Calculated properties

Crystal & Case & Functional & Remark & Standard Gibbs energy change at 25 °C [kJ/mol] \\
\hline
the aqueous conversion of [Mn(C2O4)(OH)(H2O)3]⁻ (octahedral, sextet, ligand bound by 2 carboxyl O) to [Mn(C2O4)(OH)(H2O)]⁻ (tetrahedral, sextet, ligand bound by 2 carboxyl O) & balanced by liquid water; ligand, in any protonation state: oxalate & ωB97M-V/SMD//B3LYP-D4 with no outer waters & not checked against measurements & 9.3 \\